Calculated properties

amorphous Si3N4 surface with 4.3 NH2 nm⁻² and 4.3 NH nm⁻², reaction Ru(PhEt)(Et-chd) → Ru(PhEt)* + Et-chd (Ru(PhEt)(Et-chd) = (1-ethyl-1,4-cyclohexadiene)(ethylbenzene)ruthenium) at a full inhibitor layer of acetylacetone (enol) (bound by Hacac + NH2* → C5H7O2* + NH3; 3.4 per nm²), less one molecule per cell,, 1.16 nm² cell; HSE06-D3(BJ)//r2SCAN+rVV10 (remark: not checked against measurements; from a constrained structure, not a true saddle; its edge-sharing tetrahedra may be unusually reactive; one patch of a glass that a learned potential made; the slab has a lower form); apparent barrier (transition state vs. separated reactants): 0.20 eV; reaction barrier from the adsorbed state: 1.04 eV; inhibitor-induced shift in transition-state energy (inhibited minus uninhibited surface, each at its best site): -0.62 eV
a-SiO2 (4.1 OH/nm²), reaction O-[C3H9Si]* + WCl5 → O-WCl4* + [C3H9Si]Cl at a full inhibitor layer of (dimethylamino)trimethylsilane (bound by SiMe3(NMe2) + H* → SiC3H9* + C2H7N; 2.8 per nm²), less one molecule per cell,, 1.45 nm² cell; optB88-vdW//r2SCAN+rVV10 (remark: not checked against measurements; an unconfirmed saddle; one patch of a glass that a learned potential made; the slab has a lower form); apparent barrier (transition state vs. separated reactants): 0.72 eV; reaction barrier from the adsorbed state: 1.66 eV
a-SiCN:H with 21 at.% H (modeled as Si46N32C26H28), reaction Si-C + NH3 → Si-NH2 + H-C of one molecule with one Si-C bond, at one 1.91 Å bond picked as typical, with the attacked Si bonded to 2 N and 2 C, and the leaving C to 4 Si at angles of 98°, 118° and 137° to the bond; r2SCAN+rVV10 (remark: barely checked against measurements; the glass is a bond-switching model; this glass's gap and easiest reactions may be those of defects; probably about 0.2 eV too low, to judge by coupled cluster on molecules); TS energy (relative to the isolated molecule and bare glass): 2.32 eV; E_act with respect to the molecule's most favorable state next to the bond: 2.84 eV
clean Ru(0001) surface, reaction Hf(OtBu)4 → C16H35HfO4* + H* (by C-H scission; Hf(OtBu)4 = tetrakis(tert-butoxo)hafnium) at a full inhibitor layer of 3-hexyne (bound by hexyne → C6H9* + ½ H2; 3.2 per nm²), 1.57 nm² cell; rev-vdW-DF2//r2SCAN+rVV10 (remark: not checked against measurements; an unconfirmed saddle; the inhibitors move aside, over an unknown barrier); apparent barrier (transition state vs. separated reactants): 1.72 eV; reaction barrier from the adsorbed state: 2.57 eV; inhibitor-induced shift in transition-state energy (inhibited minus uninhibited surface, each at its best site): 3.27 eV